When an ordered monolayer of the phosphonic acid C4H11O3P (R-PO(OH)2 → RPO3H* + H*, R = butyl, H* on a surface anion) on pristine (110) face of RuO2 (3.4 molecules per nm², 2 per cell) is calculated with rev-vdW-DF2 (remark: not checked against measurements; r2SCAN+rVV10's magnetism here may be an artefact; a proton has passed between the heads, so the equation gives their average form; without spin, though the layer may be magnetic), the reaction energy per molecule (from the uncoated surface and the gas, negative if favourable) is -3.29 eV and the reaction energy per area (from the uncoated surface and the gas, negative if favourable) is -11.2 eV/nm².
We ran binary-encounter-Bethe (BEB) theory on G0W0 levels//ωB97X-D3(BJ) on gaseous CH2FCH2F (name: 1,2-difluoroethane) (remark: not checked against measurements) and found that its total electron-impact ionization cross section at 15 eV is 0.225 Å², its total electron-impact ionization cross section at 20 eV is 1.30 Å², its total electron-impact ionization cross section at 30 eV is 3.64 Å², its total electron-impact ionization cross section at 50 eV is 6.09 Å², its total electron-impact ionization cross section at 70 eV is 7.00 Å² and its total electron-impact ionization cross section at 100 eV is 7.30 Å².
When an In atom (bonded to 4 O and 1 H; to 5 O without the defect; 1.99 Å from the defect) at an O vacancy holding one H (charge +1; as H on metal; the missing O was bonded to 2 In and 1 Ga; nearest metals Ga at 1.8 Å, In at 2.1 Å, In at 2.6 Å, In at 3.2 Å and In at 3.7 Å) in In-Ga-Zn oxide (amorphous, 3:1:1 metal atomic ratio) is calculated with r2SCAN meta-GGA (remark: not checked against measurements; a learned potential made the glass; without the cell's charged background, about 0.2 eV higher per unit of positive charge; with the core hole its sign may differ), the initial-state In 1s binding-energy shift (relative to its element's mean in the defect-free film) is 0.82 eV and the initial-state In 1s binding-energy shift (relative to the same atom without the defect) is 0.51 eV.
When polar orthorhombic (Pca21) ZrO2 with La on 3.12% of the cation sites, Sc on 3.12% of the cation sites and compensating vacancies on 1.56% of the O sites (stress-free, one quasi-random Zr30LaScO63 cell, single domain, axis 1 the long one and 3 along the polarization as counted from fluorite) is calculated with DFT (PBEsol) (remark: not checked against measurements), the elastic constant C44 is 78 GPa, the elastic constant C55 is 76 GPa and the elastic constant C66 is 107 GPa.